DFT results

SevenNet-0 (machine-learned potential) predicts that TiAgZn (P-6m2) (fixed HfAgZn cell) (remark: without LO-TO splitting) has a top zone-centre optical mode of 174 1/cm.

HSE06 predicts that CsRbCdZn2O4 (Cm) has a calculated energy band gap of 2.68 eV.